H adatom on Ru(0001) precovered with 7.9 CO per nm², 1.02 nm² surface supercell by rev-vdW-DF2 -> net Bader charge on the adsorbate -0.24 e, work function change on adsorption 0.12 eV, highest harmonic wavenumber of the adsorbate 1143 cm-1
pair of neutral Ta and Au atoms in vacuum, lowest state found, referenced to the free atoms by scalar-relativistic ωB97M-V (remark: not checked against measurements; lacks spin-orbit coupling, which matters here) -> interaction energy (1.1 Å apart) 188.9 eV, interaction energy (1.2 Å apart) 118.4 eV, interaction energy (1.3 Å apart) 74.69 eV, interaction energy (1.4 Å apart) 47.19 eV, interaction energy (1.5 Å apart) 29.73 eV, interaction energy (1.6 Å apart) 18.36 eV
missing O atom near the interface of amorphous HfO2 with amorphous In3GaZn2O8, 2.9 Å into the amorphous In3GaZn2O8 from interface 1, total charge 0, reaction: the O vacancy + H2 → 2 H on its cations by HSE06 (remark: one path at one site in one model; not checked against measurements) -> reverse barrier 1.24 eV
an O vacancy holding two H in amorphous In-Zn oxide (In:Zn = 1:1) by HISS (remark: a learned potential made the glass; not checked against measurements; a larger cell would probably lower r2SCAN's barrier at most sites) -> standard deviation over sites of the lowest single-hop barrier (charge 0, from two H on metals to H2) 0.13 eV, standard deviation over sites of the lowest single-hop barrier (charge 0, from two H on metals to one H on metal and a hydroxyl) 0.72 eV
gaseous OsO2, name: osmium dioxide by CCSD(T)//ωB97X-D3(BJ) (remark: not checked against measurements) -> adiabatic ionization energy 9.85 eV, vertical electron affinity 2.62 eV, adiabatic electron affinity 2.91 eV
2H-tungsten disulfide, Cr_W defect, dopant-favourable growth limit, (Δμ_Cr, Δμ_W) = (-2.66, -2.74) eV with respect to the elements by r2SCAN+rVV10 with HSE06 band edges (remark: not checked against measurements) -> formation energy with Fermi level at valence band top (charge 0) 0.82 eV, formation energy with Fermi level at valence band top (charge -1) 1.97 eV, formation energy with Fermi level at valence band top (charge -2) 3.72 eV, formation energy with Fermi level in mid gap 0.82 eV
substitutional F at the O site in amorphous InGaZnO4, O site, original bond lengths 1.89 Å (Ga), 1.95 Å (Zn), 2.12 Å (In) by r2SCAN (remark: a learned potential made the glass; not checked against measurements; one site in one model) -> reaction energy of filling the O vacancy (negative if favourable) (from ½F2, charge 0 when empty and +1 when filled, Fermi level at the conduction band minimum) -5.25 eV, reaction energy of filling the O vacancy (negative if favourable) (from ½F2, charge +2 when empty and +1 when filled, Fermi level at the conduction band minimum) -4.90 eV
H3PO4-assisted hydrolysis of the Si–N bond in the silicon nitride cluster model Si(NH2)3-NHSiF3 in aqueous solution, plus 3 explicit H2O, etchant conc. 1 M, proceeding associatively by ωB97M-V/SMD//B3LYP-D4 (remark: this method missed its lab check) -> electronic energy of the third intermediate relative to the separated reactants (adduct) -134.8 kJ/mol, electronic energy of the fourth transition state relative to the separated reactants (H transfer) -85.0 kJ/mol, electronic energy of the fourth intermediate relative to the separated reactants (adduct) -86.1 kJ/mol, electronic energy of the fifth transition state relative to the separated reactants (H transfer) -79.1 kJ/mol, electronic energy of the fifth intermediate relative to the separated reactants (adduct) -91.5 kJ/mol, electronic energy of the sixth transition state relative to the separated reactants (Si-N breaks) -74.1 kJ/mol
gas-phase electron-impact dissociative ionization e + Se(NCO)2 → Se(NCO)⁺ + NCO + 2e by r2SCAN-D4//ωB97X-D3(BJ) (remark: not checked against measurements) -> thermochemical threshold energy at 0 K 11.33 eV
bixbyite In2O3 (Ia-3), Fe on In's site, S6-symmetric In site, charge +2, 3 unpaired electrons, no free-carrier scattering, 1e20 defects/cm³ by HSE06 (partly with r2SCAN force constants) + T-matrix and Boltzmann transport (remark: the same calculation in r2SCAN missed its lab check on dopants that give free carriers; the defect's scattering is probably a little low; leaves out scattering by the defect's spin or reorientation; the change in the bonds probably reaches beyond the atoms calculated) -> lattice thermal conductivity at 300 K (free paths limited by boundaries to 20 nm) 3.44 W/(m K), lattice thermal conductivity at 300 K (free paths limited by boundaries to 100 nm) 5.57 W/(m K), lattice thermal conductivity at 300 K (free paths limited by boundaries to 1000 nm) 9.21 W/(m K)
5-atom nickel nucleus on clean TiN(111) (Ti-terminated), adsorption only, no surface reaction by r2SCAN+rVV10 (remark: this method missed its lab check; the slab's magnetism may be an artefact) -> energy of the heaped or upright form less the flat-lying form 1.86 eV
dissociation of adsorbed SiCl3CH3 into adsorbed CH3 and SiCl3 on the Si-terminated CoSi2(111) surface by harmonic transition-state theory on rev-vdW-DF2 (remark: this method missed its lab check on barriers; a structure isn't fully relaxed) -> log10 of the forward rate constant in s⁻¹ (200 °C) -7.9, log10 of the forward rate constant in s⁻¹ (300 °C) -4.3, log10 of the forward rate constant in s⁻¹ (400 °C) -1.7, log10 of the backward rate constant in s⁻¹ (300 °C, per site at unit coverages) -8.9, log10 of the reaction probability per collision from the gas (300 °C) -17.2